{"formula": "Ag2RhMg3", "sg": "P-3m1", "case": "(10-10) surface plane, film thickness 11.8 Å", "xc": "HISS", "electronic DOS in a window of about ±0.2 eV centered on the Fermi energy [states/eV per atom]": 0.295}
{"formula": "AlNiP", "case": "thin (110)-oriented layer, approximately 12 Å thick, indexed in the ordered unit cell, with Tl on the outermost Al sites", "xc": "PBEsol", "electronic DOS in a window of about ±0.2 eV centered on the Fermi energy [states/eV per atom]": 0.409}